First-principles data

compound, symmetry, system, functional, remark, result
ordered In0.75Al0.25As, "P-43m, #215", "Pd(i) center, an ordered alloy", DD-RSH-CAM, -, "nearest-neighbour Pd–As distance, charge state +1 2.46 Å; nearest-neighbour Pd–Al distance, charge state 0 2.49 Å"
clean Ti(0001), -, "O atom (bonded to 3 Ti of the surface; one of 2 alike) of reacted RuO4 (split into ORu (on Ti) and 3 × O (on Ti)), coverage 0.84 per nm²", RPBE ΔSCF on r2SCAN+rVV10 geometries, "its lab check passed, but had no case like this; other products may be lower", "O 1s BE (vs. E_F, one-point calibration to experiment) 530.40 eV"
GaSb (F-43m) with Si on 6.25% of the Ga sites (1.1×10²¹ cm⁻³), -, "periodic array of neutral dopants, at the undoped r2SCAN+rVV10 lattice, no spin-orbit coupling", TASK on r2SCAN geometries, the same calculation in HSE06 missed its lab check, absorption-edge blueshift of the pristine host in the rigid-band approximation (RBA) at equivalent electron doping 0.775 eV; optical mass m_opt of the unperturbed host bands filled to the same electron concentration 0.204 mₑ; unscreened plasma energy E_p for an equal density of conduction electrons in the frozen band structure of the undoped crystal 2.73 eV
F-passivated 2×1 Si(100) surface with each dimer atom capped by a single F, -, "one impact of a neutral 75 eV Ar atom, incident along the normal, on a line that passes 1.31 Å from Si 2.5 Å below the top and 0.63 Å from Si 3.9 Å below the top, slab at 0 K, depths below the host's highest atom, negative above it", r2SCAN molecular dynamics, "one trajectory, not a mean", projectile d_NN (t = 21.3 fs) 2.65 Å; projectile d_NN (t = 24.8 fs) 2.28 Å; projectile d_NN (t = 39.1 fs) 1.30 Å; projectile d_NN (t = 44.2 fs) 1.79 Å; projectile d_NN (t = 208.9 fs) 2.99 Å; projectile d_NN (t = 349.6 fs) 2.86 Å
W, "Pm-3n, #223", "chlorine hopping between interstitial positions, under 1 bar of Cl2, as if the solution stayed dilute and no compound formed", PBEsol + harmonic transition-state theory on rescaled r2SCAN geometries and vibrations, not checked against measurements, common logarithm of the permeability coefficient in atoms per metre per second at 100 °C -74.4; common logarithm of the permeability coefficient in atoms per metre per second at 400 °C -33.3; common logarithm of the permeability coefficient in atoms per metre per second at 800 °C -14.2
2H-phase WS2 (P63/mmc) with 1% N-for-S substitution (dopant concentration 3.7×10²⁰ cm⁻³), -, "bulk layered crystal, periodic array of neutral dopants, at the undoped r2SCAN+rVV10 lattice, no spin-orbit coupling", r2SCAN on r2SCAN+rVV10 geometries, not checked against measurements, ratio of free-hole concentration to dopant concentration 1
non-crystalline In-Zn oxide of metal composition In:Zn = 1:2, -, "In atom (with a share of the trapped electrons; neighbours O at 2.15, 2.21, 2.28, 2.31 and 2.34 Å; nearest metal Zn at 2.74 Å; 1.95 Å from the defect) at an O vacancy (charge 0; the missing O was bonded to 3 In and 2 Zn; nearest metals Zn at 1.6 Å, In at 1.9 Å, In at 2.4 Å, Zn at 2.4 Å and In at 2.7 Å)", r2SCAN, not checked against measurements; a learned potential made the glass; includes a lasting rearrangement of the glass; with the core hole its sign may differ, "In 1s BE shift (initial state only) vs. mean In BE of the defect-free film 0.02 eV; In 1s binding energy shift in the initial-state approximation, relative to the same atom without the defect 0.39 eV"
gas-phase NbF5 + SiHCl → Nb(SiHClF)F4 insertion intermediate, -, "singlet, with both the old and the new bonds, off the path", PW6B95-D3(BJ)//ωB97X-D3(BJ), not checked against measurements, enthalpy at 298 K with respect to the infinitely separated reactants -90.3 kJ/mol
OH-terminated amorphous SiO2 (4.1 OH nm⁻²), -, "band of the Si-O stretch of OH bonded to Si (the lower in wavenumber of 2 such; one mode per cell) at the reacting site before the step O-H* + O-Si(nPr)Cl2* → (O)2Si(nPr)Cl* + HCl (earlier: Si(nPr)Cl3 binds at O-H and loses Cl as HCl), 1.5 nm² cell", PBEsol, "not checked against measurements; one small patch, and a learned potential made the glass", infrared intensity per cell for polarization perpendicular to the surface 7.9 km/mol
zinc-blende ZnS, F-43m, C on S's site, DD-RSH-CAM, a charge may not be stable, "0–0 transition energy for electron capture starting from charge state 0 2.51 eV; d_FC (electron capture, initial charge state 0) 0.68 eV; mean energy of the phonons coupled to electron capture by a center of charge 0 26 meV; lower bound on the Huang–Rhys factor S for electron capture in charge state 0 25.9; classical nonradiative multiphonon (NMP) barrier for electron capture in charge state 0 1.25 eV; emission peak energy for radiative electron capture in charge state 0 1.84 eV"
single Cl atom inserted into amorphous W2N, -, "in one cell, at the highest saddle of the easiest endless path, with nearby atoms W 2.40, W 2.47, W 2.49, N 2.57, W 2.57, N 2.62, N 2.66, W 2.71, W 2.95 Å away, without zero-point energy", RPBE on rescaled r2SCAN geometries, "not checked against measurements; the glass itself settled at a saddle, which makes this unsure; for H in metallic glasses such barriers are mostly above the measured ones; a learned potential made the glass", activation energy for permeation per atom relative to Cl2 gas 4.04 eV
nitrogen grain-boundary diffusion along the CSL Σ5 (310)[001] symmetric tilt boundary in face-centred cubic copper, -, -, r2SCAN, this method missed its lab check, diffusion barrier of interstitial N along [001] 0.64 eV; diffusion barrier of interstitial N along [1-30] 1.03 eV